Calculated properties

Formula & Case & Functional & Remark & Result \\
\hline
amorphous SiO2 of low density & reaction Si-O + H2 → Si-H + H-O of one molecule with one Si-O bond, at one 1.61 Å bond picked as typical, with the attacked Si bonded to 4 O, and the leaving O to 2 Si at an angle of 125° to the bond & PBE0-D3(BJ) on r2SCAN+rVV10 geometries & the glass is a bond-switching model; leaves out any barrier to the bond's final parting & calculated HOMO–LUMO gap of the transition-state cell at Γ 7.12 eV \\
amorphous Na2Si2O5 & reaction Na-O + H2 → Na-H + H-O of one molecule with one Na-O bond, at one 2.34 Å bond picked for a low transition state and for a low product, with the attacked Na bonded to 4 O, and the leaving O to 1 Si and 3 Na at angles of 101°, 104° and 135° to the bond & PBE0-D3(BJ) on r2SCAN+rVV10 geometries & a learned potential made the glass & calculated gamma-point energy gap of the simulation cell before exposure to the molecule 5.85 eV; calculated Γ-point band gap of the supercell in the pre-reaction complex 6.05 eV \\
amorphous La2Si2O7 & reaction Si-O + NH3 → Si-NH2 + H-O of one molecule with one Si-O bond, at one 1.61 Å bond picked as typical, with the attacked Si bonded to 4 O, and the leaving O to 1 Si and 2 La at angles of 95° and 139° to the bond & PBE0-D3(BJ) on r2SCAN+rVV10 geometries & a learned potential made the glass; the attacked bond doesn't fully break & calculated HOMO–LUMO gap of the transition-state cell at Γ 6.66 eV; calculated supercell band gap at Γ in the product state 6.56 eV \\
BPSG oxide with atomic ratios B/Si = 3/14 and P/Si = 2/14 (simulation cell Si28B6P4O75) & reaction P-O + HCl → P-Cl + H-O of one molecule with one P-O bond, at one 1.56 Å bond of the attacked PO4 unit, selected for low transition-state energy, the leaving O bridging 1 P and 1 Si at an angle of 134° & r2SCAN+rVV10 & the glass is a bond-switching model & calculated gamma-point energy gap of the simulation cell before exposure to the molecule 5.71 eV; calculated Γ-point band gap of the supercell in the pre-reaction complex 5.30 eV; calculated supercell band gap at Γ in the product state 5.67 eV \\
amorphous SnO2 & reaction Sn-O + HCl → Sn-Cl + H-O of one molecule with one Sn-O bond, at one 1.97 Å bond picked for a low product, with the attacked Sn bonded to 5 O, and the leaving O to 2 Sn at an angle of 142° to the bond & r2SCAN+rVV10 & a learned potential made the glass & calculated gamma-point energy gap of the simulation cell before exposure to the molecule 1.26 eV \\
amorphous GeSe & reaction Ge-Ge + NH3 → Ge-NH2 + H-Ge of one molecule with one Ge-Ge bond, at one 2.5 Å bond picked for a low transition state, with the attacked Ge bonded to 4 Ge, and the leaving Ge to 3 Se and 1 Ge at angles of 92°, 93° and 148° to the bond & PBE0-D3(BJ) on r2SCAN+rVV10 geometries & a learned potential made the glass; a higher saddle may lie on the way & calculated HOMO–LUMO gap of the transition-state cell at Γ 2.00 eV \\
amorphous Zr2Al2O7 & reaction Al-O + H2 → Al-H + H-O of one molecule with one Al-O bond, at one 1.81 Å bond picked for a low transition state, with the attacked Al bonded to 5 O, and the leaving O to 1 Al and 2 Zr at angles of 101° and 125° to the bond & PBE0-D3(BJ) on r2SCAN+rVV10 geometries & a learned potential made the glass & calculated gamma-point energy gap of the simulation cell before exposure to the molecule 5.81 eV; calculated Γ-point band gap of the supercell in the pre-reaction complex 5.80 eV \\
SrTiO3 with an amorphous structure & reaction Ti-O + HF → Ti-F + H-O of one molecule with one Ti-O bond, one site chosen for a low-lying TS, bond length 1.79 Å, attacked Ti neighbors: 5 O, leaving O neighbors: 2 Ti + 1 Sr, angles to the bond: 106°, 157° & PBE0-D3(BJ) on r2SCAN+rVV10 geometries & a learned potential made the glass; the molecule falls apart with no barrier; the attacked bond doesn't fully break & calculated supercell band gap at Γ in the product state 5.66 eV \\
phosphosilicate glass with one P to eight Si (modelled as Si32P4O74) & reaction P=O + HCl → P(Cl)-OH of one molecule with one P=O bond, at one 1.45 Å bond picked for a low transition state, with the attacked P bonded to 4 O, and the double bond's O to 1 P & PBE0-D3(BJ) on r2SCAN+rVV10 geometries & the glass is a bond-switching model; the highest of 2 saddles & calculated HOMO–LUMO gap of the transition-state cell at Γ 6.34 eV \\
Al2SiO5 with an amorphous structure & reaction Al-O + HBr → Al-Br + H-O of one molecule with one Al-O bond, a single typical 1.81 Å bond between the attacked Al (bound to 4 O) and the leaving O (bound to 3 Al, angles to the bond 110° and 115°) & PBE0-D3(BJ) on r2SCAN+rVV10 geometries & a learned potential made the glass & calculated gamma-point energy gap of the simulation cell before exposure to the molecule 6.62 eV; calculated Γ-point band gap of the supercell in the pre-reaction complex 5.96 eV \\
amorphous InGaZnO4 & reaction In-O + HBr → In-Br + H-O of one molecule with one In-O bond, at one 2.19 Å bond picked as typical, with the attacked In bonded to 6 O, and the leaving O to 4 In at angles of 108°, 112° and 139° to the bond & PBE0-D3(BJ) on r2SCAN+rVV10 geometries & a learned potential made the glass; the molecule falls apart with no barrier; the attacked bond doesn't fully break & calculated supercell band gap at Γ in the product state 2.82 eV \\
TiSi2O6 with an amorphous structure & reaction Ti-O + NH3 → Ti-NH2 + H-O of one molecule with one Ti-O bond, for cleavage of one typical Ti–O bond of length 1.79 Å, Ti center bound to 4 O, departing O bound to 1 Si and 1 Ti, Ti–O–Si angle 129° & PBE0-D3(BJ) on r2SCAN+rVV10 geometries & a learned potential made the glass & calculated gamma-point energy gap of the simulation cell before exposure to the molecule 5.78 eV; calculated Γ-point band gap of the supercell in the pre-reaction complex 5.84 eV \\
Hf2Si2O5N2 with an amorphous structure & reaction Hf-O + NH3 → Hf-NH2 + H-O of one molecule with one Hf-O bond, single 2.02 Å bond picked for low TS energy, attacked Hf 6-fold coordinated by O, leaving O 2-fold coordinated by Hf, bond angle at that O 104° & PBE0-D3(BJ) on r2SCAN+rVV10 geometries & a learned potential made the glass & calculated gamma-point energy gap of the simulation cell before exposure to the molecule 4.85 eV; calculated Γ-point band gap of the supercell in the pre-reaction complex 4.99 eV; calculated HOMO–LUMO gap of the transition-state cell at Γ 4.99 eV; calculated supercell band gap at Γ in the product state 5.01 eV \\
Al3O3N with an amorphous structure & reaction Al-N + HCl → Al-Cl + H-N of one molecule with one Al-N bond, at one 1.97 Å bond picked for a low transition state and for a low product, with the attacked Al bonded to 2 O and 2 N, and the leaving N to 4 Al at angles of 106°, 113° and 117° to the bond & PBE0-D3(BJ) on r2SCAN+rVV10 geometries & a learned potential made the glass; the molecule falls apart with no barrier & calculated supercell band gap at Γ in the product state 5.64 eV \\
GeS2 with an amorphous structure & reaction S-S + HBr → S-Br + H-S of one molecule with one S-S bond, at one 2.06 Å bond picked for a low product, with the attacked S bonded to 1 S and 1 Ge, and the leaving S to 1 S and 1 Ge at an angle of 114° to the bond & PBE0-D3(BJ) on r2SCAN+rVV10 geometries & a learned potential made the glass & calculated gamma-point energy gap of the simulation cell before exposure to the molecule 2.72 eV; calculated Γ-point band gap of the supercell in the pre-reaction complex 2.74 eV; calculated HOMO–LUMO gap of the transition-state cell at Γ 1.80 eV; calculated supercell band gap at Γ in the product state 2.69 eV \\
amorphous HfSiO4 & reaction Si-O + CH3OH → Si-OCH3 + H-O of one molecule with one Si-O bond, at one 1.63 Å bond picked as typical, with the attacked Si bonded to 4 O, and the leaving O to 1 Si and 1 Hf at an angle of 137° to the bond & r2SCAN+rVV10 & a learned potential made the glass & calculated gamma-point energy gap of the simulation cell before exposure to the molecule 4.76 eV; calculated Γ-point band gap of the supercell in the pre-reaction complex 4.74 eV \\
Zn2SiO4 with an amorphous structure & reaction Zn-O + HCl → Zn-Cl + H-O of one molecule with one Zn-O bond, one Zn–O bond (2.04 Å, chosen for a low saddle-point energy), Zn under attack 5-fold coordinated by O, leaving O shared by 1 Si and 2 Zn at 104° and 125° to the bond & r2SCAN+rVV10 & a learned potential made the glass; the molecule falls apart with no barrier & calculated supercell band gap at Γ in the product state 2.69 eV \\
Y2O3 with an amorphous structure & reaction Y-O + H2 → Y-H + H-O of one molecule with one Y-O bond, one representative scissile bond (2.29 Å), attacked Y centre bound to 6 O, leaving-group O bound to 4 Y at 99°, 114° and 120° to the scissile bond & PBE0-D3(BJ) on r2SCAN+rVV10 geometries & a learned potential made the glass; the molecule splits at another bond first; the attacked bond doesn't fully break & calculated supercell band gap at Γ in the product state 5.56 eV \\
silicon-rich hydrogenated amorphous silicon nitride (SiN:H) with 13% H (modelled as Si52N56H16) & reaction Si-Si + NH3 → Si-NH2 + H-Si of one molecule with one Si-Si bond, at one 2.6 Å bond picked for a low transition state, with the attacked Si bonded to 2 N and 2 Si, and the leaving Si to 1 N and 3 Si at angles of 109°, 112° and 126° to the bond & PBE0-D3(BJ) on r2SCAN+rVV10 geometries & the glass is a bond-switching model & calculated gamma-point energy gap of the simulation cell before exposure to the molecule 4.08 eV; calculated Γ-point band gap of the supercell in the pre-reaction complex 3.82 eV; calculated supercell band gap at Γ in the product state 4.24 eV \\
In2O3 with an amorphous structure & reaction In-O + HCl → In-Cl + H-O of one molecule with one In-O bond, one representative scissile bond (2.27 Å), attacked In centre bound to 5 O, leaving-group O bound to 4 In at 89°, 92° and 115° to the scissile bond & r2SCAN+rVV10 & a learned potential made the glass; the molecule falls apart with no barrier & calculated supercell band gap at Γ in the product state 1.15 eV \\
SiOCN (amorphous, 11 at% H, model formula Si40O40N18C10H14) & reaction Si-N + HBr → Si-Br + H-N of one molecule with one Si-N bond, one bond picked for low TS energy, r = 1.69 Å, attacked Si coordination: 2 O + 2 N, leaving N coordination: 1 H + 2 Si (117°, 135° to the bond) & PBE0-D3(BJ) on r2SCAN+rVV10 geometries & the glass is a bond-switching model & calculated gamma-point energy gap of the simulation cell before exposure to the molecule 6.04 eV; calculated Γ-point band gap of the supercell in the pre-reaction complex 6.03 eV \\
La2Hf2O7 with an amorphous structure & reaction Hf-O + HF → Hf-F + H-O of one molecule with one Hf-O bond, attack on Hf with 6 O ligands, at one bond of length 2.27 Å selected for a low TS, leaving O attached to 2 Hf and 2 La at 90°, 97° and 171° relative to the bond & PBE0-D3(BJ) on r2SCAN+rVV10 geometries & a learned potential made the glass; the molecule falls apart with no barrier; the attacked bond doesn't fully break & calculated supercell band gap at Γ in the product state 5.92 eV \\